DFT results

Ga2Al3PAs4 (Imm2) by PBEsol → volume 22.3 Å³/atom
Ba$_2$Zn$_2$O$_2$SeTe (P3m1) by HLE16 → computed widest gap near the Fermi level 2.166 eV, computed gap between filled and empty levels 2.166 eV
Ni5Zn2As (I4/mmm) by r²SCAN → formation energy -0.17 eV/atom
B8 aluminium phosphide by r²SCAN → lattice constant a 3.593 Å, lattice constant c 5.698 Å
TiNbMoCo (F-43m) by WC → computed band gap 0.00 eV
MgY6Ru5 (Immm) by r²SCAN → lattice constant a 4.883 Å, lattice constant b 6.919 Å, lattice constant c 14.52 Å, density 7.199 g/cm³, mean distance to the nearest neighbour 2.930 Å, shortest distance between two atoms 2.906 Å
WRuO$_4$(100) (Cmmm), film 10.2 angstroms in thickness by r2SCAN+rVV10 → work function 5.79 eV
Mg2ZrRh (F-43m) by PBEsol+DMFT → largest lasting moment of a d shell in the paramagnet 0.073 μB, largest instantaneous moment of a d shell 1.149 μB
TaMo$_2$Se$_4$S$_2$ (Cm) by OFR2 (remark: doubtful: it includes the strain energy of another functional's geometry) → energy of mixing from TaMo2Se6 and TaMo2S6 in the Cm structure -2.491 meV/atom
Ta$_9$Nb$_2$(110) (C2/m), film 8.9 angstroms in thickness by r2SCAN+SOC → surface energy 2.74 J/m2
La$_3$PAs$_2$(001) (Immm), film 6.4 angstroms in thickness by r²SCAN → mean distance to the nearest neighbour 3.007 Å, distance between the film's outermost nuclei 4.313 Å, shortest distance between two atoms 2.951 Å
Ag$_2$CdSiS$_3$Te(010) (Cm), film 3.9 angstroms in thickness by optB88-vdW → electron affinity 3.68 eV
Ta$_5$W$_6$Mo (Immm) by PBEsol → volume 16.3 Å³/atom
CaLa$_2$Zn(001) (Immm), film 6.1 angstroms in thickness by r2SCAN+SOC → work function 2.68 eV
Au3In (Pmmn), (001) surface, 15.4 Å film by HSE06 → density of states within about 0.2 eV of the Fermi level 0.248 states/eV per atom
TiNi$_7$ (Fm$\bar{3}$m), neutral Ni-site vacancy (V$_{Ni}$) (next to 10 Ni and 2 Ti), supercell size: 32 atoms, chemical potential limit: Ti-rich by HSE06 (remark: doubtful: it includes the strain energy of another functional's geometry) → formation energy 1.02 eV
4H-zinc(II) sulfide, substitutional Nb impurity at the Zn site (Nb$_{Zn}$) (site 2 of 2), substituted fraction x = 1/16 by DSH → net spin moment of the cell 3 μB, largest spin moment on one atom 1.906 μB
ordered Hf$_{0.6}$Zr$_{0.4}$N (Cm), neutral Hf-site vacancy (V$_{Hf}$) (site 2 of 3), 30 atoms per supercell by r2SCAN-L → density of states within about 0.4 eV of the Fermi level 0.305 states/eV per atom
Pd5Au7 (C2/m) by r2SCAN+SOC → computed band gap 0.00 eV
Mg2STe (P3m1) by r²SCAN → volume 27.7 Å³/atom
Ca$_5$NbN$_4$F$_2$ (Amm2), substitutional Sb impurity at the Nb site (Sb$_{Nb}$), substituted fraction x = 1/4 by PBEsol → density of states within about 0.4 eV of the Fermi level 0.202 states/eV per atom
SrCu2O3 (Cmmm), Cl substituting for O (6-fold site), 1 in 18 by MACE-MPA-0 (machine-learned potential) → substitution energy 1.64 eV
Rb$_2$LiAlF$_6$(11$\bar{2}$0) (P$\bar{3}$m1), film 11.7 angstroms in thickness by HLE16 → ionization potential 9.06 eV
ordered Cd$_{0.75}$Hg$_{0.25}$Se (Pmn2$_1$) by HSE06 → computed band gap 1.09 eV